First-principles data

* BiB<sub>5</sub>O<sub>9</sub> [P1, #1]: DFT-r2SCAN ΔH<sub>f</sub> -2.33 eV per atom
* ZrLi<sub>2</sub>S<sub>3</sub> [C2/m, #12]: DFT-PBE ΔH<sub>f</sub> -1.52 eV per atom
* Ni<sub>2</sub>MgLa<sub>2</sub> [P4/mbm, #127]: DFT-r2SCAN ΔH<sub>f</sub> -0.25 eV per atom
* Mn<sub>2</sub>OSe [Pna2<sub>1</sub>, #33]: DFT-r2SCAN ΔH<sub>f</sub> -1.42 eV per atom
* PdNiNa<sub>2</sub>F<sub>6</sub> [I4/m, #87]: DFT-PBE ΔH<sub>f</sub> -1.93 eV per atom
* ZnSiO<sub>6</sub>H<sub>6</sub> [R3, #146]: DFT-r2SCAN ΔH<sub>f</sub> -1.50 eV per atom
* PbLi<sub>2</sub>K<sub>2</sub>O<sub>4</sub> [C2/m, #12]: DFT-r2SCAN ΔH<sub>f</sub> -1.60 eV per atom
* CoTa<sub>6</sub>Ge<sub>2</sub> [I422, #97]: DFT-PBE ΔH<sub>f</sub> -0.33 eV per atom
* CuK<sub>2</sub>Sb [Cmcm, #63]: DFT-HSE06 ΔH<sub>f</sub> -0.41 eV per atom
* CrScS<sub>3</sub> [R-3, #148]: r²SCAN+rVV10 ΔH<sub>f</sub> -1.56 eV per atom
* K<sub>3</sub>P [P6<sub>3</sub>cm, #185]: LAK ΔH<sub>f</sub> -0.35 eV per atom
* BaPb(BO3)2 [R-3]: DFT-PBE ΔH<sub>f</sub> -2.13 eV per atom
* BiPtHf [F-43m, #216]: DFT-PBE ΔH<sub>f</sub> -0.45 eV per atom
* Y2MgNi2 [P4/mbm]: DFT-PBE ΔH<sub>f</sub> -0.38 eV per atom
* Cr<sub>3</sub>S<sub>8</sub> [R-3, #148]: DFT-r2SCAN ΔH<sub>f</sub> -0.65 eV per atom
* CrNd<sub>2</sub>N<sub>3</sub>S [P4/nmm, #129]: DFT-r2SCAN ΔH<sub>f</sub> -1.41 eV per atom
* YKO<sub>2</sub> [R-3m, #166]: DFT-r2SCAN ΔH<sub>f</sub> -3.02 eV per atom
* AlSc<sub>2</sub>O<sub>3</sub>N [R3m, #160]: DFT-r2SCAN ΔH<sub>f</sub> -3.15 eV per atom
* LiB<sub>2</sub>O<sub>2</sub>N [I-4m2, #119]: DFT-r2SCAN ΔH<sub>f</sub> -2.03 eV per atom
* AlCrGe [Fdd2, #43]: DFT-PBE ΔH<sub>f</sub> -0.10 eV per atom
* CuCsTe [Pnma, #62]: DFT-r2SCAN ΔH<sub>f</sub> -0.71 eV per atom
* Ba2SrTaO6 [P1]: DFT-PBEsol ΔH<sub>f</sub> -2.85 eV per atom
* V<sub>3</sub>TaC<sub>4</sub> [I4/mmm, #139]: DFT-r2SCAN ΔH<sub>f</sub> -0.53 eV per atom
* MoTaSr<sub>2</sub>O<sub>6</sub> [C2/m, #12]: DFT-r2SCAN ΔH<sub>f</sub> -2.98 eV per atom
* Li2Hf3O7 [P-1]: DFT-HSE06 ΔH<sub>f</sub> -3.15 eV per atom
* LiSn [P62]: DFT-r2SCAN ΔH<sub>f</sub> -0.23 eV per atom [measured: LiSn (ζ): formation enthalpy -70.2 kJ/mol]
* Cu<sub>2</sub>GeTe<sub>3</sub> [Cc, #9]: r²SCAN+rVV10 ΔH<sub>f</sub> -0.10 eV per atom [measured: Cu2GeTe3 (phase not stated): formation enthalpy -92 kJ/mol (298 K, EMF)]
* Ag<sub>2</sub>BaP<sub>4</sub> [I4/mmm, #139]: DFT-r2SCAN ΔH<sub>f</sub> -0.35 eV per atom
* Ru<sub>2</sub>LaC<sub>2</sub> [I4/mmm, #139]: DFT-r2SCAN ΔH<sub>f</sub> -0.07 eV per atom
* Be7B3O7N3 [Pmm2]: DFT-PBE ΔH<sub>f</sub> -2.20 eV per atom
* GeS<sub>2</sub> [Pm, #6]: DFT-PBE ΔH<sub>f</sub> -0.24 eV per atom [measured: GeS2 (phase not stated): formation enthalpy -125.4 kJ/mol (298 K)]
* Hg2Ni3F12 [R-3]: r²SCAN+U ΔH<sub>f</sub> -1.85 eV per atom